a free-standing (100) slab of polar orthorhombic (Pca21) HfO2 with 6 cation layers (polar axis c, unpassivated 1×2 cell, 1 Zr replacing Hf in a 51 Å² cell, dopants in the surface layer of cations) was studied in r2SCAN on r2SCAN+rVV10 geometries (remark: the same calculation in r2SCAN+rVV10 missed its lab check), where its segregation energy from the film's middle (negative if favorable) equals -0.139 eV per Zr.